Computed values

Calculations on a (100) surface slab of ZnHgF4 (about 10 Å thick ({110} on the underlying tetragonal axes), with Cl for the outermost F) with HSE06@PBE yield an electron affinity of 5.9 eV.
Calculations on a 2D form of rhombohedral BiSnSbTe4 (R3m) (2 layers) with rev-vdW-DF2 (remark: doubtful) yield an ionization energy of 5.1 eV.
Calculations on a (100) surface slab of MgBaGe (about 12 Å thick, with Ag for the outermost Mg) with DFT-PBEsol yield a density of states within about 0.2 eV of the Fermi level of 0.603 states/eV per atom.
With MEAM (force field), we obtain for the (110) face of L10 PtNi (P4/mmm) (5.7 Å film) a surface energy of 2.2 J/m2.